interstitial O near the interface of SiO₂ on Si₀.₅Ge₀.₅(001) strained to Si, 1.7 Å into the Si₀.₅Ge₀.₅ from interface 1, 2 Si neighbours at charge 0, 3 Si at charge -2 by r2SCAN (remark: one site in one model; a metastable level in HSE06; its depth differs with its charge; the same calculation in HSE06 missed its lab check) → transition level above valence band of Si0.5Ge0.5 (-1/-2) 0.33 eV